formula & symmetry & system & functional & density of electronic states g(E) within roughly 0.2 eV on either side of the Fermi level [states/eV per atom] \\
\hline
GaGe$_2$Pd$_8$(001) surface & Immm & 5.8 Å slab & DFT (PBEsol) & 0.588 \\
CoCuSn4 & R-3m & - & r2SCAN+rVV10 & 0.377 \\